r²SCAN gives AgInHfS3 in Cmcm (remark: doubtful) a directionally averaged hole effective mass (harmonic mean) of 0.422 m0.